Simulation summary

Q: What does DD-RSH-CAM give for a Nb-for-Al substitution (Nb_{Al}) in rhombohedral lanthanum aluminate (space group No. 167)?
A: The ZPL (h⁺ capture at q = +1) is 4.56 eV, the Franck-Condon shift dFC for capture of a hole by a center of charge +1 is 1.09 eV, the average phonon energy for hole capture in charge state +1 is 88 meV, the Huang–Rhys factor S (lower bound, hole capture, q = +1) is 12.4, the classical barrier height Eb for nonradiative h⁺ capture at q = +1 is 2.75 eV and the vertical emission energy for radiative hole capture by the +1 state is 3.47 eV.

Q: What does r2SCAN with HSE06 band edges give for a C-for-S substitution (C_{S}) in zincblende zinc sulfide (space group No. 216)?
A: The ZPL (h⁺ capture at q = -2) is 2.01 eV, the Franck-Condon shift dFC for capture of a hole by a center of charge -2 is 0.41 eV, the average phonon energy for hole capture in charge state -2 is 34 meV, the Huang–Rhys factor S (lower bound, hole capture, q = -2) is 12.0, the classical barrier height Eb for nonradiative h⁺ capture at q = -2 is 1.56 eV and the emission linewidth at 300 K for hole capture by the -2 charge state is 0.37 eV.

Task: estimate the HSE result for Hf on Al's site in InAl3P4 (space group P-43m) (an ordered alloy) (remark: this method missed its lab check on levels).
Answer: ZPL (h⁺ capture at q = 0) 1.94 eV, Franck-Condon shift dFC for capture of a hole by a center of charge 0 0.13 eV, vertical emission energy for radiative hole capture by the 0 state 1.80 eV and emission linewidth at 300 K for hole capture by the 0 charge state 0.20 eV

Q: What does HSE give for interstitial Mn in rutile GeO2 (space group P42/mnm) (remark: a lower state may be missing; this method missed its lab check on levels)?
A: The ZPL (h⁺ capture at q = +2) is 2.29 eV, the Franck-Condon shift dFC for capture of a hole by a center of charge +2 is 1.37 eV, the average phonon energy for hole capture in charge state +2 is 80 meV, the Huang–Rhys factor S (lower bound, hole capture, q = +2) is 17.3, the classical barrier height Eb for nonradiative h⁺ capture at q = +2 is 0.15 eV and the vertical emission energy for radiative hole capture by the +2 state is 0.92 eV.